r2SCAN+rVV10 predicts that PdAg2 (space group C2/m) has a heat of formation of -0.07 eV atom⁻¹.

r²SCAN predicts that the (114) surface of CaZnF4 (space group I41/a) has an E$_{surf}$ of 0.66 J m-2.

r2SCAN+rVV10 predicts that Mg2Cd3Se5 (space group Cmc21) (temperature: 300) has a largest eigenvalue of κ$_{lat}$ (r2SCAN, phonon BTE, T = 300 K) of 3.89 W/m-K, an average lattice thermal conductivity κ$_{L}$ at room temperature without isotope scattering (Boltzmann transport equation, r2SCAN) of 3.22 W/m-K, a four-phonon scattering fraction for heat-carrying modes at room temperature from the Boltzmann transport equation with r2SCAN of 19.3 %, a phonon mean free path at 50% cumulative lattice thermal conductivity at room temperature (BTE, r2SCAN) of 106.5 nm, a phononic thermal conductivity κ$_{ph}$ parallel to the crystallographic a axis at room temperature from the BTE at the r2SCAN level of 2.76 W/m-K and a lattice thermal conductivity along the b axis at room temperature (BTE, r2SCAN) of 2.84 W/m-K.

r2SCAN+rVV10 predicts that BaIn$_{2}$O$_{4}$ (space group Pnma, No. 62) has a calculated density of 7.26 g/cm^3, a decomposition energy ΔE$_{d}$ (compound minus competing phases) of -32 meV atom⁻¹ and an energy of cohesion of 4.92 eV atom⁻¹.

strained cells' levels (r2SCAN, without spin-orbit coupling) gives ordered Sn$_{0.5}$Ge$_{0.5}$Te (space group R3m, No. 160) an electron DP constant of 2.8 eV.

AMSET without the carriers' screening of phonons (r2SCAN's bands fitted to HSE06's, with spin-orbit coupling) gives SrBi2Te4 (space group R-3m) a relative contribution of polar optical phonons to electron scattering in the pure crystal at 600 K of 96 %, a best-to-worst-axis S²σ ratio at 600 K from AMSET, at the electron concentration that maximizes the best-axis S²σ of 14.5, a peak n-type thermoelectric power factor S²σ at 600 K along the most favorable axis, from AMSET of 5.2 μW/(cm K²), an electrical conductivity at an electron concentration of 10¹⁹ cm⁻³ and 600 K (AMSET) of 176 S/cm and an electron drift mobility μ computed using AMSET at a carrier density of 10¹⁹ cm⁻³ and 600 K of 91 cm²/(V s).

phonons at Γ and the response to a field (r2SCAN+U) gives wolframite-type MgWO$_{4}$ (space group P2/c, No. 13) an ε$_{static}$ as supplied to AMSET of 13.3 and an effective polar phonon energy of 78 meV.

Boltzmann equation in r2SCAN predicts that orthorhombic perovskite PrGaO$_{3}$ has a fraction of the phonon thermal conductivity carried by interband tunneling at room temperature (r2SCAN BTE) of 9.46 %, a lattice thermal conductivity anisotropy ratio κ$_{max}$/κ$_{min}$ at room temperature (BTE, r2SCAN) of 1.29, a κ$_{lat}$ along the lowest-conductivity axis (T = 300 K, BTE, r²SCAN) of 5.08 W/m-K, a ⟨Γ/ω⟩ (phonon BTE, r2SCAN, 300 K) of 2.68 % and an avg. lattice thermal conductivity (LTC) at room temperature with the r2SCAN meta-GGA of 5.8 W/m-K.

HSE06 gives Mg2CdO3 (space group P-3m1) a calculated E$_{g}$^dir of 3.81 eV.

HSE06 predicts that Mg$_{6}$Se$_{5}$S (space group C2/m, No. 12) has a calculated E$_{g}$^dir of 2.88 eV, a calculated density of 3.98 g/cm^3 and a decomposition energy ΔE$_{d}$ (compound minus competing phases) of 20 meV atom⁻¹.

r²SCAN predicts that Li$_{4}$TeO$_{5}$ (space group P$\bar{1}$, No. 2) has a magnetic moment per atom of 0.00 μ_B/atom.

r2SCAN, for the best-conducting or the mean polarisation gives Ag$_{5}$Al$_{3}$ (space group Amm2, No. 38) a lowest plasmon energy for the electric field along the most conductive direction or averaged over directions of 11.57 eV.